Calculated properties

With CCSD(T)//ωB97X-D3(BJ), we obtain for gaseous Al(iPr)Cl (name: chloro(isopropyl)aluminium) (remark: not checked against measurements) an IP_vert of 7.49 eV, an EA (vertical) of 1.26 eV, an adiabatic electron affinity (AEA) of 1.64 eV and a vertical detachment energy (VDE) of the anion of 1.95 eV.
Calculations on CH<sub>3</sub>CH<sub>2</sub>CH<sub>3</sub>* → CH<sub>3</sub>CH<sub>2</sub>CH<sub>2</sub>* + H* on Co/Si-terminated CoSi(100) with harmonic transition-state theory on r²SCAN+rVV10//rev-vdW-DF2 (remark: the same calculation in rev-vdW-DF2 missed its lab check on barriers; the slab's lower magnetic state isn't used) yield a base-10 logarithm of the forward reaction rate constant in s⁻¹ at 200 °C of 5.4, a base-10 logarithm of the forward reaction rate constant in s⁻¹ at 300 °C of 6.5, a base-10 logarithm of the forward reaction rate constant in s⁻¹ at 400 °C of 7.3, a base-10 logarithm of the per-site reverse rate constant in s⁻¹ at 300 °C and unit coverages of 6.9 and a log10 γ at 300 °C, γ = reaction probability per gas-surface collision of -4.1.
With PBEsol ΔSCF on HSE06 geometries, we obtain for an O atom (bonded to 3 Al at 1.75 to 1.89 Å; 5.3 Å from the defect's centre; 3.4 Å into the amorphous Al2O3 from the interface at the Ga face (0001) of Al0.25Ga0.75N) at an O vacancy (charge +1; spin moment 1 μB; 4.8 Å into the amorphous Al2O3 from the interface at the Ga face (0001) of Al0.25Ga0.75N) in a stack of Al2O3 on Al0.25Ga0.75N(0001) (remark: atoms' shifts narrowly missed their lab check; one small model of the interface; the glass has partly ordered; the mean of any spin-split line; atoms move off their sites) an O 1s BE shift (reference: mean peak position inside the amorphous Al<sub>2</sub>O<sub>3</sub>, defect absent) of 0.25 eV.
Calculations on a parallel bilayer of WSe2 sliding from AbA BcB to AbA CaC stacking (sites lettered from the bottom, anions in capitals) with HSE06-D3(BJ) on r²SCAN+rVV10 geometries (remark: not checked against measurements) yield a Δ(V<sub>vac</sub>,top − V<sub>vac</sub>,bottom) of 89.4 mV and a switchable P_2D (half the absolute change in vertical dipole per area) of 0.396 pC/m.
With scalar-relativistic Hartree-Fock, we obtain for an isolated neutral Zn–Br atom pair (energies in the center-of-mass system, collision at zero impact parameter, lowest state found) (remark: not checked against measurements) a minimum interatomic separation R<sub>min</sub> in a collision at 1000 eV of 0.588 angstrom and a minimum interatomic separation R<sub>min</sub> in a collision at 3000 eV of 0.4092 angstrom.
With r²SCAN+rVV10//rev-vdW-DF2, we obtain for Al(hfac)I2 adsorbed on Al-terminated θ-CuAl2(001) (hfac: hexafluoroacetylacetonate) (remark: the same calculation in rev-vdW-DF2 missed its lab check; an adsorbate has partly split; some starts fell apart, so it may be short-lived) an adsorption energy ΔE<sub>ads</sub> (exothermic negative) of -3.09 eV and a formation energy (against Al(s), HI(g), H2O(g), CH4(g), HF(g) and H2(g)) of 3.59 eV.
Calculations on the reaction [CH3O3S]* + Ru(EtCp)2 → EtCp* + [CH3O3S]Ru(EtCp)* (Ru(EtCp)2 = bis(ethylcyclopentadienyl)ruthenium) at a full inhibitor layer of methanesulfonic acid (bound by MeSO3H → CH3SO3* + ½ H2; 5.7 per nm²) on clean (0001) facet of Ru (A = 1.57 nm² per cell) with optB88-vdW//r²SCAN+rVV10 (remark: not checked against measurements; a surface atom is drawn up, over an unknown barrier; an inhibitor lifts off the surface, over an unknown barrier; from a constrained structure, not a true saddle; includes a rearrangement of the surface; its electronic state is in doubt) yield a transition-state energy relative to the separated reactants of 6.19 eV and a reaction barrier from the adsorbed state of 7.17 eV.
Calculations on a Li<sub>In</sub> center in zinc-blende indium monophosphide (defects of charge -2 at 1 × 10²⁰ cm⁻³, no scattering by free electrons or holes) with HSE06 (partly with r²SCAN force constants) + T-matrix and Boltzmann transport (remark: the same calculation in r2SCAN missed its lab check on dopants that give free carriers; the change in the bonds probably reaches beyond the atoms calculated) yield a lattice thermal conductivity at 300 K with defect scattering from the mass difference only of 36.2 W/mK.
With LDA on r²SCAN+rVV10 geometries, we obtain for a free-standing (100) slab of polar orthorhombic (Pca21) Hf<sub>0.5</sub>Zr<sub>0.5</sub>O<sub>2</sub> with 6 cation layers (polar axis c, Hf and Zr in alternate planes, 1×2 cell, bare, doped with 2 La for Hf and 1 O vacancy per 51 Å² cell, dopants in the middle layers) (remark: not checked against measurements; the doped film is only metastable; its sign can depend on which middle layer the dopants took) a vacuum-level step of the doped film minus that of the undoped film (each as the originally higher-level face minus the other) of -0.68 eV.
Calculations on an In atom (neighbours O at 2.07, 2.15, 2.18, 2.19 and 2.27 Å; nearest metal In at 3.15 Å; 2.11 Å from the defect) at an O vacancy (charge +1; the missing O was bonded to 2 In and 1 Ga; nearest metals In at 2.0 Å, In at 2.1 Å, Ga at 2.8 Å, Zn at 3.7 Å and Ga at 3.8 Å) in amorphous In-Ga-Zn oxide (In:Ga:Zn = 2:1:1) with LAK on r²SCAN geometries (remark: not checked against measurements; a learned potential made the glass; the isotropic part lacks core polarization; this form is never the stable one in HSE06) yield a ¹¹⁵In Fermi contact hyperfine coupling of 443 MHz, a principal ¹¹⁵In hyperfine coupling constant of least magnitude of 418 MHz, a principal ¹¹⁵In hyperfine coupling constant of intermediate magnitude of 418 MHz and a ¹¹⁵In HFCC (largest-magnitude principal component) of 493 MHz.
With rev-vdW-DF2//r²SCAN+rVV10, we obtain for the reaction MoCl5 → MoCl4* + Cl* at a full inhibitor layer of 1,3-diisopropylimidazol-2-ylidene (bound by IiPr → C9H15N2* + ½ H2; 1.3 per nm²), less one molecule per cell, on clean (110) facet of W (A = 1.48 nm² per cell) (remark: not checked against measurements; from a constrained structure, not a true saddle) a transition-state energy relative to the separated reactants of -6.28 eV and a ΔE<sub>TS</sub> = E<sub>TS</sub>(with inhibitor) − E<sub>TS</sub>(without inhibitor), best site on each surface of -0.14 eV.
With r2SCAN, we obtain for oxygen vacancy near the a-HfO<sub>2</sub>/a-InGa<sub>3</sub>Zn<sub>2</sub>O<sub>8</sub> interface (5.5 Å into the amorphous HfO2 from interface 2, total charge 0, reaction: the O vacancy + H2 → 2 H on its cations) (remark: one path at one site in one model; the H2 is bound to the site; may include a change elsewhere in the stack; more than one step, with one saddle converged; a lower spin state wasn't relaxed; not checked against measurements) a reverse reaction barrier of 2.35 eV.
With r²SCAN+rVV10, we obtain for a free-standing (100) slab of polar orthorhombic (Pca21) ZrO<sub>2</sub> with 6 cation layers (c as the polar axis, uptake of 1 H<sub>2</sub>O per surface in a 26 Å² cell) (remark: not checked against measurements) a relative energy (references: bulk monoclinic P21/c and free H<sub>2</sub>O, 0 K) of 174.4 meV per cation and a parent bulk phase energy with the monoclinic (P21/c) bulk set to zero of 34.8 meV per cation.
With r²SCAN+rVV10, we obtain for a Ga DB (As_2O back-bonded) near Al<sub>2</sub>O<sub>3</sub>/In<sub>0.5</sub>Ga<sub>0.5</sub>As(001) with cation termination (0.5 Å into the In0.5Ga0.5As from interface 2, the lower cation-terminated (001) face of In0.5Ga0.5As against Al2O3, total charge 0, reaction: among the atoms of Ga• + HF, a step that breaks In-As, In-F, Al-O and O-H and forms Ga-F, In-H and Al-F) (remark: one path at one site in one model; not checked against measurements) a ΔE(∞), reactants and products each at infinite separation of 0.33 eV.
With rev-vdW-DF2//r²SCAN+rVV10, we obtain for the reaction OH(surface) + 1/2 Cl2(g) → Cl(surface) + 1/2 O2(g) + 1/2 H2(g) on α-quartz SiO<sub>2</sub>(0001) with 9.7 geminal silanols per nm², after replacing 3.5 OH per nm² by Cl (surface area of 1.44 nm² per cell) (remark: not checked against measurements) an average reaction energy from zero to this coverage of 2.01 eV.
Calculations on a P<sub>i</sub> center in tetragonal perovskite barium metatitanate with HSE06 (remark: the perfect host is probably unstable at 0 K; a lower state may be missing; an unsure finite-size correction; the host's gap is unsure; this method missed its lab check) yield an E(5+/3+) - E<sub>VBM</sub> of 1.98 eV and an E<sub>CBM</sub> - E(5+/3+) of 1.39 eV.